{"compound": "NaLiCu2Te2", "space_group": "P-4m2", "method": "HSE06", "net magnetization [Bohr magnetons per atom]": 0.0}
{"compound": "MgAg2Cd", "space_group": "Fm-3m", "method": "r2SCAN", "ρ(300 K) [μΩ-cm]": 4}